{"compound": "Ba2ScNbO6", "space_group": "Amm2", "system": "-3% biaxial strain in the (010) plane", "method": "GGA-PBEsol", "largest Ba–ligand distance in the first coordination shell [Å]": 2.975, "out-of-plane strain normal to (010) [%]": 1.912}
{"compound": "SnZnGe2O6", "space_group": "R3", "method": "r2SCAN+rVV10", "strong-absorption onset (α = 10 μm⁻¹) [eV]": 3.543, "reflectance R at λ = 589 nm [%]": 12.19, "RI at 589 nm": 2.073, "imaginary part of the refractive index at 589 nm": 0.000, "RI at 193 nm": 2.016, "imaginary part of the refractive index at 193 nm": 0.650}